First-principles data

- Cu in Fm-3m, C-C pair (interstitial C), 108-site supercell: PBEsol on rescaled r2SCAN geometries (remark: not checked against measurements) binding energy of the lowest-energy configuration found (positive = attractive) 0.119 eV